- La$_2$ZnMnO$_6$ (R-3, no. 148): r²SCAN+U field gradient Vzz (La) 8.47 ×10²¹ V/m², field gradient's asymmetry (La) 0.00, quadrupole coupling size (La) 42.2 MHz, highest NQR line (La) 9.04 MHz, field gradient Vzz (Zn) 0.89 ×10²¹ V/m², field gradient's asymmetry (Zn) 0.00
- Ta$_4$Fe$_3$ (P6/mmm, no. 191): r²SCAN mean interband ε2 from 800 to 2500 nm 52
- Mg2Cu9In (R-3m): r²SCAN reflectance (450 nm) 61 %, reflectance (550 nm) 69 %, reflectance (633 nm) 78 %, reflectance (650 nm) 80 %
- V$_2$Ru$_3$Pt$_3$ (Pmmm, no. 47): r²SCAN states at the Fermi level per eV per atom of its element (V 3d) 0.52, states at the Fermi level per eV per atom of its element (Ru 4d) 0.57, states at the Fermi level per eV per atom of its element (Pt 5d) 0.26
- Y$_2$Al$_3$ (Cmce, no. 64): r²SCAN states at the Fermi level per eV per atom of its element (Y 4d) 1.07, states at the Fermi level per eV per atom of its element (Al 3p) 0.35
- EuBiO$_2$I (P2$_1$/m, no. 11): r²SCAN volume 25 Å³ per atom
- Y$_2$CuO$_4$ (Cmce, no. 64): r²SCAN nearest neighbours (Cu–O) 1.95 Å, nearest neighbours (Y–O) 2.21 Å
- LaNi2Ga3 (Cmcm): r²SCAN mean Bader charge (La) 1.37 e, mean Bader charge (Ni) -0.48 e, mean Bader charge (Ga) -0.13 e
- Ca$_2$Rh$_4$ZnGe$_3$ (P-4m2, no. 115): r²SCAN mean Bader charge (Ca) 1.44 e, mean Bader charge (Rh) -0.82 e, mean Bader charge (Zn) 0.26 e, mean Bader charge (Ge) 0.05 e
- Cs$_6$Bi$_4$O$_9$ (P-1, no. 2): r²SCAN nearest neighbours (Bi–O) 2.01 Å, nearest neighbours (Cs–O) 2.85 Å
- Mn$_4$CoIrSi$_2$ (P-4m2, no. 115): r²SCAN states at Fermi level with spin-orbit coupling 0.56 per eV per atom, cohesive energy with spin-orbit coupling 4.51 eV/atom
- Li3CoGa3O8 (R-3m): r²SCAN+U mean Bader charge (Li) 0.91 e, mean Bader charge (Co) 1.65 e, mean Bader charge (Ga) 1.97 e, mean Bader charge (O) -1.29 e